{"compound": "rock-salt SrS", "experimental value": "formation enthalpy -108.1 kcal/mol (NaCl type)", "method": "LDA", "enthalpy of formation [eV atom⁻¹]": -2.48}
{"compound": "Mn2IrAu", "space_group": "P4/mmm", "system": "(110) face, 5.9 Å film", "method": "GGA-PBEsol", "remark": "not the ground state", "average nearest-neighbor distance [Å]": 2.632, "film thickness (nucleus to nucleus) [Å]": 4.249, "minimum nearest-neighbour distance [Å]": 2.549}
{"compound": "HfNbC2", "space_group": "R-3m", "system": "(11-20) face, 6.4 Å film", "method": "GGA-PBEsol", "N(E) within ~0.2 eV of EF [states/eV per atom]": 0.436}
{"compound": "Hg2SeTe", "space_group": "P3m1", "system": "(11-20) surface, 8.9 Å film", "method": "PBE+D3(BJ)", "valence band maximum below the vacuum level [eV]": 5.11}
{"compound": "InGaP2", "space_group": "R-3m", "system": "neutral antisite gallium on the phosphorus sublattice (Ga_P), 28-atom cell", "method": "r²SCAN", "average outward breathing displacement of the defect's nearest neighbours [Å]": 0.235, "max. displacement of host atoms [Å]": 0.430}
{"compound": "In2Al2As3Sb", "space_group": "Amm2", "method": "MACE-MPA-0 (machine-learned potential)", "vt (polycrystal) [km s⁻¹]": 2.279, "Debye temperature from elastic constants [K]": 250.5}
{"compound": "MoFePtNi", "space_group": "P4mm", "system": "(110) face, 7.6 Å film", "method": "GGA-PBE", "average nearest-neighbor distance [Å]": 2.505, "film thickness (nucleus to nucleus) [Å]": 5.775, "minimum nearest-neighbour distance [Å]": 2.382}
{"compound": "ScZnInO4", "space_group": "R3m", "system": "(11-20) face, 8.6 Å film", "method": "LDA", "remark": "doubtful: it includes the strain energy of another functional's geometry", "surface energy γ [J m⁻²]": 1.28}
{"compound": "ZnWO4", "space_group": "P2/c", "system": "(001) surface, 10.0 Å film", "method": "r²SCAN", "valence band maximum below the vacuum level [eV]": 8.10}
{"compound": "4H-SiC", "space_group": "P63mc", "system": "nitrogen incorporated on the carbon sublattice (N_C) (site 2 of 2), 1 in 16", "experimental value": "undoped SiC (4H, P63mc): band gap 3.26 eV (indirect)", "method": "PBEsol+D3", "theoretical largest spacing between adjacent energy levels near the Fermi level [eV]": 1.352, "theoretical E_gap (HOMO-LUMO) [eV]": 0.000}
{"compound": "Ru2FeSn", "space_group": "Fm-3m", "system": "(110) face, 6.5 Å film", "method": "r²SCAN", "N(E) within ~0.2 eV of EF [states/eV per atom]": 0.819, "spin polarization near EF [%]": 8.53, "highest spin moment of any atom [Bohr magnetons]": 3.289}
{"compound": "TaTiAl8", "space_group": "P2/m", "system": "lead incorporated on the aluminum sublattice (Pb_Al) (site 1 of 4), 1 in 32", "method": "revPBE", "remark": "doubtful: it includes the strain energy of another functional's geometry", "energy of substitution [eV]": 1.43}
{"compound": "Zr3CN2", "space_group": "Immm", "system": "(010) face, 4.6 Å film", "method": "r²SCAN", "remark": "doubtful: it includes the strain energy of another functional's geometry", "surface energy γ [J m⁻²]": 1.67}
{"compound": "SiGeC2", "space_group": "P4/mmm", "method": "RPBE", "N(E) within ~0.4 eV of EF [states/eV per atom]": 0.271}
{"compound": "Bi4Se3SCl4", "space_group": "Pm", "method": "LDA", "directionally averaged hole effective mass (harmonic mean) [m_0]": 3.046}
{"compound": "MgPb4SnSe6", "space_group": "P2/m", "method": "PET-OMAD-S (machine-learned potential)", "GH [GPa]": 24.50, "Hill Young's modulus EH [GPa]": 63.33, "highest zone-center phonon frequency of the computed cell [1/cm]": 192.1}
{"compound": "cubic ZrN", "system": "neutral vacant zirconium site (Va_Zr), 32-atom cell, N-rich", "method": "GGA-PBEsol", "formation energy E_f [eV]": -0.33}
{"compound": "Na4MgCdCl8", "space_group": "P2/m", "method": "LDA", "remark": "doubtful: it includes the strain energy of another functional's geometry", "mixing energy relative to Na2CdCl4 and Na2MgCl4 in the Pbam structure [meV/atom]": 1.195}
{"compound": "GeSi4C", "space_group": "P3m1", "system": "neutral vacant silicon site (Va_Si) (next to 1 Ge and 3 Si), 24-atom cell, from the pure elements", "method": "GGA-PBEsol", "formation energy E_f [eV]": 1.53}
{"compound": "HfZr4TiN6", "space_group": "Cm", "system": "selenium incorporated on the nitrogen sublattice (Se_N) (site 4 of 6), 8.33% Se", "method": "r²SCAN", "N(E) within ~0.4 eV of EF [states/eV per atom]": 0.321}
{"compound": "BaCu2As2", "space_group": "I4/mmm", "system": "(100) surface, 10.5 Å film", "method": "rev-vdW-DF2", "remark": "doubtful: it includes the strain energy of another functional's geometry", "surface energy γ [J m⁻²]": 0.90}
{"compound": "rhombohedral SbI3", "space_group": "R-3", "system": "free-standing 2D crystal, 1 layer", "method": "r2SCAN+D3(BJ)", "enthalpy of formation [eV atom⁻¹]": -0.58}
{"compound": "Na2TaNbO6", "space_group": "R3", "method": "GGA-PBE", "⟨ε∞⟩": 5.193, "static refractive index n(0) averaged over directions": 2.279, "Δn (ne − no)": -0.044}
{"compound": "Ti4CN3", "space_group": "Pmmm", "method": "LDA", "cell parameter a [Å]": 2.970, "unit-cell parameter b [Å]": 4.184, "c [Å]": 5.943}